First-principles data

amorphous In-Zn-O with In:Zn = 5:1, In atom (bonded to 6 O at 2.06 to 2.46 Å), quenched structure 5, no defects | HSE06 on r²SCAN geometries (remark: such values missed their lab check, which had only other elements; a learned potential made the glass) | C_Q(¹¹⁵In) 178 MHz